Calculated properties

[r2SCAN+rVV10] bare Cu(110), reaction SiMe3(NMe2) → SiMe3* + NMe2* (SiMe3(NMe2) = (dimethylamino)trimethylsilane), 1.08 nm² cell (remark: not checked against measurements): final-state energy with products adsorbed, relative to reactants at infinite separation = -1.12 eV
[rev-vdW-DF2//r2SCAN+rVV10] amorphous SiO2 with 4.1 OH per nm², reaction [C8H11O2Si]* + Ru(tmm)(CO)3 → [C8H11O2Si]Ru(tmm)(CO)2* + CO (Ru(tmm)(CO)3 = tricarbonyl(trimethylenemethane)ruthenium) at a full inhibitor layer of trimethoxy(phenyl)silane (bound by SiPh(OMe)3 + H* → SiC8H11O2* + CH4O; 2.1 per nm²), 1.45 nm² cell (remark: not checked against measurements; one patch of a glass that a learned potential made; the slab has a lower form): final-state energy with products adsorbed, relative to reactants at infinite separation = 1.05 eV, E(separated products) − E(separated reactants) = 1.15 eV